With rev-vdW-DF2, we obtain for a substitutional scandium impurity on a host site 2.2 Å below the stepped (211) face of rhodium a Δz of Sc from the topmost clean-surface atoms (positive outward) of -2.17 angstrom, a shift of Sc from its lattice site of 0.07 angstrom, a Sc–Rh nearest-neighbour distance of 2.60 angstrom, a Bader charge of the scandium atom of 1.44 e and a maximum relaxation distance of any host atom of 0.06 angstrom.
Calculations on Mg migration by the vacancy mechanism in IrAl [Pm-3m] (on Al's site, paired with a vacancy of Al) with RPBE on r2SCAN geometries (remark: the same calculation in r2SCAN missed its lab check) yield a diffusion activation energy at constant vacancy concentration of 2.56 eV.
With DD-PBE0 on HSE06 geometries, we obtain for the (Vac_O–Al_Zr) defect complex in ordered Hf0.5Zr0.5O2 [Pc, monoclinic] (polar orthorhombic phase, Hf and Zr in alternate (001) planes, charge 0, spin 1/2, on the O site with 2 Hf and 2 Zr at a mean 2.19 Å, about C1 symmetry, nucleus: O with 2 Hf at 2.11 to 2.19 Å and 2 Zr at 2.19 to 2.36 Å, 4.11 Å from the atom with the most spin) (remark: the sign means little, as η is near 1) a ¹⁷O quadrupolar coupling constant CQ of 1.25 MHz.
With transition-state theory on r2SCAN+rVV10, we obtain for the reaction C-C + HBr → C-Br + H-C of one molecule with one C-C bond in a-C:H (36 at.% H, C96H54) (at one 1.58 Å bond picked for a low transition state, with the attacked C bonded to 4 C, and the leaving C to 1 H and 2 C at angles of 110° and 125° to the bond) (remark: not checked against measurements; the glass is a bond-switching model; may be several orders of magnitude too high; a higher saddle may lie on the way; no tunnelling or back reaction) a log10 of the reaction rate per bond in s⁻¹ at 25 °C, in equilibrium with the gas at 1 bar of -19.5.
Calculations on the (Vac_P–Sn_In) defect complex in cubic indium phosphide [F-43m, cubic] (charge +1, spin 1/2, about Cs symmetry, nucleus: In with 4 P at 2.55 to 2.58 Å, 4.22 Å from the atom with the most spin, mean of 2 alike) with r2SCAN on HSE06 geometries (remark: this charge is never the stable one) yield an atomic spin population (Voronoi partitioning) of 0.012 electrons.
Calculations on the aqueous oxidation of the Si-Si bond of SiF3-SiH2BH3⁻ (a cluster model of boron-doped silicon) by peracetic acid (1 M etchant, +3 explicit H2O, multi-step oxidation) with ωB97M-V/C-PCM//B3LYP-D4 (remark: this method missed its lab check; in ωB97M-V/SMD it lies below a neighboring minimum, so is no barrier from that side) yield a Gibbs free energy of the first transition state (Si-O bond formation and H transfer) relative to the separated reactants at 25 °C of 57.0 kJ/mol.
With HSE06 on r2SCAN geometries, we obtain for a Zn atom (bonded to 4 O; 3.10 Å from the defect) at an O vacancy with two H 2.7 and 4.2 Å away (charge +2; as one H on metal and a hydroxyl; the missing O was bonded to 3 Ga; the metals nearest to the vacant site are Ga at 2.0 Å, Ga at 2.1 Å, Ga at 2.4 Å, Ga at 2.8 Å and Ga at 3.4 Å) in amorphous Ga-Zn oxide (Ga:Zn = 5:1) (remark: such values missed their lab check; a learned potential made the glass) an electric quadrupole interaction constant C_Q(⁶⁷Zn) of -12.5 MHz.
Calculations on the removal of one surface atom as CF(g) on diamond(111), with one H on each top C atom, after replacing 18.3 H per nm² by F (A = 0.88 nm² per surface cell) with HSE06//r2SCAN+rVV10 (remark: not checked against measurements; an upper bound) yield a lowest removal energy found among the sites, with any ligands supplied by the surface of 9.30 eV.
Calculations on an O atom (bonded to C, and to Al of the surface) of intact adsorbed acetylacetone (enol) on hydroxylated (0001)-oriented α-Al2O3 slab with 5.1 singly coordinated and 5.1 bridging OH groups per nm² (adsorbate coverage of 0.73 per nm²) with r2SCAN+rVV10 (remark: a bond of the surface opens) yield an internuclear distance of the oxygen-carbon bond of 1.26 angstrom, an O–Al bond length to the surface of 1.85 angstrom and a perpendicular height above the outermost heavy atom of the adsorbate-free substrate of 0.0 angstrom.
With rev-vdW-DF2, we obtain for a bilayer of GaSe-type GaInS2 (S-In-Ga-S from the bottom) on SnSe2 midway between AbC AbbA and AbC BccB stacking (stacking notation starts at the bottom, capitals mark anions, common in-plane lattice imposed on the layers) (remark: not checked against measurements; sensitive to the choice of valence shells) an energy relative to AbC AbbA stacking of 19.20 meV per unit cell and an interlayer spacing d (between the facing atomic planes) of 3.135 angstrom.
With DD-r2SCAN, we obtain for the (Ta_Hf–La_Hf) defect complex in monoclinic hafnium oxide (most favourable atomic arrangement for each defect charge) (remark: its two charges lie on unlike sites or axes; not checked against measurements) a (+/0) CTL above the VBM of 1.04 eV, a ∂(ε(+1/0) − E_VBM)/∂P of 1 meV/GPa and a rate of change with pressure of EC − ET for the (+1/0) level of 7 meV/GPa.
Calculations on a Zn atom (bonded to 5 O; 3.73 Å from the defect) at an O vacancy holding one H (charge -1; as H on metal; the missing O was bonded to 2 In and 2 Zn; nearest metals Zn at 1.7 Å, Zn at 2.0 Å, In at 2.1 Å, In at 2.1 Å and In at 3.1 Å) in amorphous mixed oxide of indium, gallium and zinc in the atomic proportions 1:1:2 with HSE06 on r2SCAN geometries (remark: such values missed their lab check; a learned potential made the glass; it may ionize in a larger cell; metals trap two of the electrons, and in HSE06 such forms are almost never as stable as charge +1) yield an electric quadrupole interaction constant C_Q(⁶⁷Zn) of 17.0 MHz.